First-principles data

When O interstitial near the amorphous Al2O3/amorphous In3GaZn2O8 interface (defect 2.8 Å deep in amorphous In3GaZn2O8 from interface 1, attached to 1 In, 1 O and 1 Zn when its charge is +2, to 1 Al, 2 In and 1 Zn when it is -2) is calculated with HSE06 hybrid DFT (remark: one site in one model; the glass itself may hold the carrier; not converged with the cell's size; this method missed its lab check; includes rebonding), the mass-weighted structural difference between the equilibrium geometries in charge states +2 and +1 is 12.3 amu^½ Å. When Se on O's site in monoclinic ZrO2 (P21/c) (on the O site with 3 Zr neighbours at a mean 2.09 Å, net spin 0 μB at charge +2 and 1 μB at charge +1, in a metastable form at charge +2) is calculated with DD-r2SCAN (remark: it has rearranged away from the named sites; one charge is never the lowest (negative U)), the generalised configuration coordinate offset ΔQ between the +2 and +1 charge states is 4.64 amu^½ Å and the max. atomic displacement, +2/+1 is 0.39 Å.